ensemble Monte Carlo (on r²SCAN's valleys corrected by HSE06) predicts that MgIn₂SiP₄ (I4̄2m) (bands: hse06, direction: fastest, kelvin: 300, field: 100, length: 50) has an electron mobility along the field by Monte Carlo of 530 cm²/(V s).
ensemble Monte Carlo (on r²SCAN's valleys corrected by HSE06) gives ZnBeS₂ (I4̄2d) (bands: hse06, direction: fastest, kelvin: 300, field: 100, length: 50) an electron mobility along the field by Monte Carlo of 220 cm²/(V s).